{"compound": "the aqueous conversion of [Ta(C3H7NO2)(OH)5] (octahedral, singlet, ligand bound by 1 carboxyl O, protonated at amine N) to [TaO(C3H7NO2)(OH)3(H2O)] (octahedral, singlet, ligand bound by 1 carboxyl O, protonated at amine N)", "system": "balanced by liquid water; ligand, in any protonation state: β-alaninate", "method": "LC-ωPBE-D3(BJ)/SMD//B3LYP-D4 with no outer waters", "remark": "not checked against measurements", "standard free energy change ΔG° at 25 °C [kJ mol⁻¹]": 6.6}
{"compound": "the aqueous conversion of [Zn(CH5N)(H2O)5]²⁺ (octahedral, singlet, ligand bound by 1 amine N) to [Zn(CH5N)(H2O)3]²⁺ (tetrahedral, singlet, ligand bound by 1 amine N)", "system": "balanced by liquid water; ligand, in any protonation state: methylamine", "method": "r2SCAN-D4/SMD//B3LYP-D4 with no outer waters", "remark": "not checked against measurements", "standard free energy change ΔG° at 25 °C [kJ mol⁻¹]": 22.6}
{"compound": "aqueous conversion of [Ni(P2O7)(H2O)4]²⁻ (octahedral, triplet, ligand bound by 2 phosphoryl O) to [Ni(P2O7)(H2O)5]²⁻ (octahedral, triplet, ligand bound by 1 phosphoryl O)", "system": "balanced by liquid water; ligand, in any protonation state: pyrophosphate", "method": "LC-ωPBE-D3(BJ)/SMD//B3LYP-D4 with no outer waters", "remark": "not checked against measurements", "standard free energy change ΔG° at 25 °C [kJ mol⁻¹]": 30.1}
{"compound": "the aqueous conversion of [ZnCl2(H2O)2] (tetrahedral, singlet) to [ZnCl2(H2O)3] (trigonal bipyramidal, singlet)", "system": "balanced by liquid water", "method": "r2SCAN-D4/SMD//B3LYP-D4 with no outer waters", "remark": "not checked against measurements", "standard free energy change ΔG° at 25 °C [kJ mol⁻¹]": 0.9}
{"compound": "aqueous conversion of [Fe(CN)2(H2O)4] (octahedral, quintet, ligand bound by 2 C) to [Fe(CN)2(H2O)4] (octahedral, singlet, ligand bound by 2 C)", "system": "ligand, in any protonation state: cyanide", "method": "LC-ωPBE-D3(BJ)/SMD//B3LYP-D4 with no outer waters", "remark": "not checked against measurements", "standard free energy change ΔG° at 25 °C [kJ mol⁻¹]": 60.0}
{"compound": "the aqueous conversion of [Zn(H3SiO4)2(H2O)3] (trigonal bipyramidal, singlet, ligand bound by 2 O, protonated at O ×6) to [Zn(H3SiO4)2(H2O)2] (tetrahedral, singlet, ligand bound by 2 O, protonated at O ×6)", "system": "balanced by liquid water; ligand, in any protonation state: silicate", "method": "r2SCAN-D4/SMD//B3LYP-D4 with no outer waters", "remark": "not checked against measurements", "standard free energy change ΔG° at 25 °C [kJ mol⁻¹]": 5.6}
{"compound": "aqueous conversion of [Ca(C4H4O6)(H2O)5] (dodecahedral, singlet, ligand bound by 2 alcohol OH and 1 carboxyl O, protonated at coordinated alcohol O ×2) to [Ca(C4H4O6)(H2O)5] (capped trigonal prismatic, singlet, ligand bound by 2 carboxyl O, protonated at alcohol O ×2)", "system": "ligand, in any protonation state: L-tartrate", "method": "ωB97M-V/SMD//B3LYP-D4 with 12 explicit outer waters and a learned potential's vibrations", "remark": "not checked against measurements; unsure by about 10 kJ/mol", "standard free energy change ΔG° at 25 °C [kJ mol⁻¹]": 34.0}
{"compound": "aqueous conversion of [NbO(C3H2O4)(OH)(H2O)2] (distorted octahedral, singlet, ligand bound by 2 carboxyl O) to [NbO(C3H3O4)(OH)2(H2O)2] (octahedral, singlet, ligand bound by 1 carboxyl O, protonated at carboxyl O)", "system": "balanced by liquid water; ligand, in any protonation state: malonate", "method": "PBE0-D3(BJ)/SMD//B3LYP-D4 with no outer waters", "remark": "not checked against measurements", "standard free energy change ΔG° at 25 °C [kJ mol⁻¹]": 0.6}
{"compound": "aqueous conversion of [Al(C3H7NO2)(OH)(H2O)4]²⁺ (octahedral, singlet, ligand bound by 1 carboxyl O, protonated at amine N) to [Al(C3H6NO2)(H2O)4]²⁺ (octahedral, singlet, ligand bound by 1 amine N and 1 carboxyl O)", "system": "balanced by liquid water; ligand, in any protonation state: L-alaninate", "method": "r2SCAN-D4/SMD//B3LYP-D4 with no outer waters", "remark": "not checked against measurements", "standard free energy change ΔG° at 25 °C [kJ mol⁻¹]": 5.3}
{"compound": "aqueous conversion of [TaO(C2HO4)(C2O4)(H2O)2] (pentagonal bipyramidal, singlet, ligand bound by 4 carboxyl O, protonated at carboxyl O) to [Ta(C2O4)2(OH)(H2O)] (octahedral, singlet, ligand bound by 4 carboxyl O)", "system": "balanced by liquid water; ligand, in any protonation state: oxalate", "method": "r2SCAN-D4/SMD//B3LYP-D4 with no outer waters", "remark": "not checked against measurements", "standard free energy change ΔG° at 25 °C [kJ mol⁻¹]": -3.2}
{"compound": "aqueous conversion of [VO2(H2O)4]⁺ (distorted octahedral, singlet) to [VO2(H2O)3]⁺ (trigonal bipyramidal, singlet)", "system": "H₂O(l) used to balance the equation", "method": "ωB97M-V/SMD//B3LYP-D4 with no outer waters", "remark": "not checked against measurements", "standard free energy change ΔG° at 25 °C [kJ mol⁻¹]": 1.6}
{"compound": "the aqueous conversion of [Ti(C4H6NO4)(OH)3(H2O)] (distorted octahedral, singlet, ligand bound by 1 amine N and 1 carboxyl O, protonated at carboxyl O) to [Ti(C4H5NO4)(OH)2(H2O)] (octahedral, singlet, ligand bound by 1 amine N and 2 carboxyl O)", "system": "balanced by liquid water; ligand, in any protonation state: L-aspartate", "method": "PBE0-D3(BJ)/SMD//B3LYP-D4 with no outer waters", "remark": "not checked against measurements", "standard free energy change ΔG° at 25 °C [kJ mol⁻¹]": -20.0}
{"compound": "conversion of singlet distorted octahedral [VO2Cl(H2O)3] to singlet trigonal bipyramidal [VO2Cl(H2O)2] in aqueous solution", "system": "H₂O(l) used to balance the equation", "method": "r2SCAN-D4/SMD//B3LYP-D4 with no outer waters", "remark": "not checked against measurements", "standard free energy change ΔG° at 25 °C [kJ mol⁻¹]": 4.3}
{"compound": "aqueous conversion of [Hg(C2H8N2)(H2O)3]²⁺ (distorted square pyramidal, singlet, ligand bound by 2 amine N) to [Hg(C2H9N2)(OH)]²⁺ (linear, singlet, ligand bound by 1 amine N, protonated at amine N)", "system": "balanced by liquid water; ligand, in any protonation state: ethylenediamine", "method": "ωB97M-V/SMD//B3LYP-D4 with no outer waters", "remark": "not checked against measurements", "standard free energy change ΔG° at 25 °C [kJ mol⁻¹]": -7.9}
{"compound": "aqueous conversion of [In(C2H7NO)(OH)(H2O)3]²⁺ (octahedral, singlet, ligand bound by 1 alcohol OH and 1 amine N, protonated at coordinated alcohol O) to [In(C2H8NO)(OH)2(H2O)3]²⁺ (octahedral, singlet, ligand bound by 1 alcohol OH, protonated at amine N and coordinated alcohol O)", "system": "balanced by liquid water; ligand, in any protonation state: ethanolamine", "method": "ωB97M-V/SMD//B3LYP-D4 with 12 explicit outer waters and a learned potential's vibrations", "remark": "not checked against measurements; unsure by about 10 kJ/mol; a species may have a lower form", "standard free energy change ΔG° at 25 °C [kJ mol⁻¹]": 2.0}
{"compound": "aqueous conversion of [Zr(NH2O)(OH)3(H2O)2] (distorted pentagonal bipyramidal, singlet, ligand bound by 1 O on N and 1 amine N) to [Zr(NH2O)(OH)3(H2O)] (trigonal prismatic, singlet, ligand bound by 1 O on N and 1 amine N)", "system": "balanced by liquid water; ligand, in any protonation state: hydroxylamine", "method": "r2SCAN-D4/SMD//B3LYP-D4 with no outer waters", "remark": "not checked against measurements", "standard free energy change ΔG° at 25 °C [kJ mol⁻¹]": -4.4}